According to DFT-r2SCAN, the (10-10) surface plane of NiAs-type iron mononitride [P6_3/mmc] has a surface energy of 1.35 J/m2.
According to DFT-PBEsol, MgTi2N3 [Immm] has a calculated band gap of 0.00 eV.
According to r2SCAN+rVV10, HgIn2Se3Br2 [C2] has a formation energy of -0.64 eV/atom.
According to r2SCAN+rVV10, Ga3GeTe2 [R3m] has a density of 5.39 g/cm³, an energy above competing phases of 76 meV/atom, a cohesive energy of 3.24 eV/atom and a states at Fermi level of 0.24 per eV per atom.
According to r2SCAN+U+rVV10, NiAs2O6 [P-31m] has a volume of 9.7 Å³/atom.
According to r2SCAN+rVV10, the (0001) surface plane of TlHoTe2 [R-3m] (another termination) (remark: may be polar) has a surface energy of 0.72 J/m2.
According to DFT-PBEsol, Sc4Os3Pb [Im-3m] has a bulk modulus of 154 GPa.
According to r2SCAN+rVV10, BaY3Te4 [R-3m] has a density of 5.97 g/cm³, an energy above competing phases of 36 meV/atom, a cohesive energy of 4.82 eV/atom and a states at Fermi level of 0.50 per eV per atom.
At the r2SCAN with the gap of G₀W₀@r2SCAN, with independent particles level, Sc4NbV3Ir8Sb8 [P-4] (gap: G0W0, wavelength: 365, period: 100, width: 30, height: 150) shows a film's refractive index n at 365 nm of 3.59 and a film's extinction coefficient k at 365 nm of 2.39.
At the r2SCAN+rVV10 level, HfGeTe4 [Pmn21] (temperature: 300) shows a share of the heat-carrying phonons' scattering that is by four-phonon collisions at 300 K by the Boltzmann equation in r2SCAN of 4.9 % and a free path beyond which half of the heat is carried at 300 K by the Boltzmann equation in r2SCAN of 38.1 nm.
According to HSEsol, half-Heusler FeZrTe has a magnetic moment of 0.00 μB/atom.
According to DFT-HSE06, K2In2TeS3 [C2/c] has a calculated least direct gap of 2.59 eV.